When Nb2Cr2C3 in C2/m is calculated with r²SCAN, the ratio of the second-greatest to the greatest of the three principal plasma energies is 1, the share of sunlight that a flat surface absorbs is 44 %, the transmittance of daylight through a film 10 nm thick is 22 %, the plasmonic quality −ε1/ε2 at 633 nm is 0.00, the reflectance at 633 nm is 53 % and the contrast of the reflectance between polarisations at 633 nm is 5 points.
We ran r²SCAN on calcium iron nitride (Ca8Fe3N8) in C2/m and found that its net magnetic moment is 0.11 μB/atom.
We ran r²SCAN on intermetallic Ti3Co3Ga in Cmcm and found that its volume is 13.5 Å³/atom.
When lithium tin sulfide (LiSnS2) in R-3m is calculated with r²SCAN+rVV10, the density is 4.12 g/cm³, the energy above competing phases is 86 meV/atom, the cohesive energy is 3.66 eV/atom and the states at Fermi level is 0.34 per eV per atom.
We ran HSE on lead lanthanum oxide (PbLa3O6) in R-3 and found that its volume is 17.9 Å³/atom.
We ran r²SCAN on Hg4Te3S in I-42m and found that its volume is 32.9 Å³/atom.
When the (110) facet of niobium indium antimonide (Nb6InSb) in Pm-3 is calculated with r²SCAN, the surface energy is 2.06 J/m2.
We ran HSE on SrCa3O4 in Pm-3m and found that its calculated least direct gap is 5.02 eV, its density is 3.83 g/cm³ and its energy above competing phases is 41 meV/atom.
We ran r²SCAN+U with the gap of HSE06, with independent particles on copper iron vanadium oxide (CuFe2V3O12) in P-1 (gap: HSE06, wavelength: 193, period: 100, width: 30, height: 150) and found that its film's refractive index n at 193 nm is 2.06 and its film's extinction coefficient k at 193 nm is 1.25.
We ran r²SCAN+rVV10 on chalcopyrite CuGaTe2 and found that its shear modulus is 28 GPa and its Young's modulus is 73 GPa. As measured, it has a Young's modulus of 60.4 GPa (chalcopyrite, ultrasound).
We ran Boltzmann equation in r²SCAN on yttrium nickel manganese oxide (Y2NiMnO6) in P21/c (temperature: 300) (remark: without scattering by spins) and found that its mean lattice thermal conductivity at 300 K by the Boltzmann equation in r2SCAN is 7.49 W/(m K), its lattice thermal conductivity in its worst direction at 300 K by the Boltzmann equation in r2SCAN is 7.06 W/(m K) and its ratio of the best direction's lattice thermal conductivity to the worst's at 300 K by the Boltzmann equation in r2SCAN is 1.15.
We ran r²SCAN0 on yttrium hafnium fluoride (YHfF7) in P21 and found that its electronic permittivity is 2.07, its lowest optical vibration at Γ is 37 cm⁻¹ and its highest vibration at Γ, with the longitudinal shift is 660 cm⁻¹.
When cesium niobium oxide (Cs4NbO4) in I-4 is calculated with rev-vdW-DF2, the formation energy is -1.99 eV/atom.
We ran anisotropic Eliashberg theory in r²SCAN on rhodium sulfide (Rh3S8) in R-3 and found that its superconducting temperature by anisotropic Eliashberg theory in r2SCAN, with any correction for spin-orbit coupling is 0.6 K.
When Ba2ZnTeO6 in Fm-3m is calculated with r²SCAN, the formation energy is -2.21 eV/atom.
We ran G0W0@r²SCAN on Mg3Ag6In in P21/m and found that its lifetime of electrons at 2 eV by G0W0 is 15.5 fs, its inelastic mean free path of electrons at 2 eV by G0W0 is 12.0 nm, its inelastic mean free path of electrons at 5 eV by G0W0 is 2.81 nm, its lifetime of holes at 2 eV by G0W0 is 10.8 fs and its inelastic mean free path of holes at 2 eV by G0W0 is 10.8 nm.
When the (100) facet of lanthanum zinc silicide (La6ZnSi2) in Immm is calculated with r²SCAN, the work function is 2.78 eV.
When MnV2O5 in Cmcm is calculated with HSE, the calculated least direct gap is 3.52 eV.
When the (010) facet of intermetallic KBaGa in Cmcm is calculated with r²SCAN, the surface energy is 0.10 J/m2.
We ran Boltzmann equation in r²SCAN+U on BaCo3(P2O7)2 in P21/c and found that its share of the lattice thermal conductivity that is tunnelling between modes at 300 K by the Boltzmann equation in r2SCAN+U is 17.00 % and its mean width of the phonons, as a share of their frequency, at 300 K by the Boltzmann equation in r2SCAN+U is 2.00 %.
When hexagonal YPdAl in P-62m is calculated with r²SCAN, the net magnetic moment is 0.00 μB/atom.
When PrCr2Si2C in P4/mmm is calculated with r²SCAN, the formation energy is -0.41 eV/atom.
We ran r²SCAN+rVV10 on ZrOS in P213 and found that its density is 4.98 g/cm³, its energy above competing phases is -46 meV/atom and its cohesive energy is 6.81 eV/atom. In experiments on ZrOS (P213), the density is 4.87 g/cm³ (cubic).
We ran r²SCAN+rVV10 on MgGa2Se2S2 in R-3m and found that its static dielectric constant is 9.1.
When calcium scandium oxide (CaSc2O4) in Pnma is calculated with r²SCAN, the lattice thermal conductivity along a at 300 K by the Boltzmann equation in r2SCAN is 4.88 W/(m K), the lattice thermal conductivity along b at 300 K by the Boltzmann equation in r2SCAN is 11.16 W/(m K), the lattice thermal conductivity along c at 300 K by the Boltzmann equation in r2SCAN is 4.74 W/(m K), the free path beyond which half of the heat is carried at 300 K by the Boltzmann equation in r2SCAN is 20.4 nm, the mean lattice thermal conductivity with one isotope of each element at 300 K by the Boltzmann equation in r2SCAN is 6.96 W/(m K) and the share of the heat-carrying phonons' scattering that is by four-phonon collisions at 300 K by the Boltzmann equation in r2SCAN is 9.8 %.
When magnesium cadmium telluride (MgCd2Te3) in Cmc21 is calculated with HSE, the calculated band gap is 2.13 eV.
We ran r²SCAN on scandium tin nitride (Sc9Sn3N2) in P-3m1 and found that its shear modulus is 57 GPa and its Young's modulus is 142 GPa.
We ran r²SCAN on beta-GaS in P63/mmc (temperature: 300, carriers: holes, doping: 19) and found that its mobility of holes at 300 K by AMSET along the second-best axis is 16 cm²/(V s), its share of polar phonons in the pure crystal's scattering of holes at 300 K is 77 %, its rate at which polar phonons scatter holes in the pure crystal at 300 K is 37.3 per ps, its mobility with 10¹⁹ holes per cm³ at 300 K by AMSET is 38 cm²/(V s), its conductivity with 10¹⁹ holes per cm³ at 300 K by AMSET is 60 S/cm and its peak power factor with holes at 300 K by AMSET along the best axis is 21.2 μW/(cm K²).
When Ba2Sr5B4S13 in C2/c is calculated with HSE06, with r²SCAN's spin-orbit correction, the calculated band gap in the photodiode is 3.54 eV.
When magnesium zinc telluride (MgZn4Te5) in I-4m2 is calculated with r²SCAN+rVV10, the lattice thermal conductivity along a at 300 K by the Boltzmann equation in r2SCAN is 13.62 W/(m K), the lattice thermal conductivity along b at 300 K by the Boltzmann equation in r2SCAN is 13.62 W/(m K), the lattice thermal conductivity along c at 300 K by the Boltzmann equation in r2SCAN is 8.64 W/(m K), the free path beyond which half of the heat is carried at 300 K by the Boltzmann equation in r2SCAN is 289.9 nm, the mean lattice thermal conductivity with one isotope of each element at 300 K by the Boltzmann equation in r2SCAN is 12.35 W/(m K) and the share of the heat-carrying phonons' scattering that is by four-phonon collisions at 300 K by the Boltzmann equation in r2SCAN is 24.9 %.
We ran HSE on K2BaSnTe4 in I-42m and found that its calculated band gap is 1.72 eV.
When the (001) facet of walstromite (BaCa2Si3O9) is calculated with r²SCAN, the surface energy is 0.42 J/m2.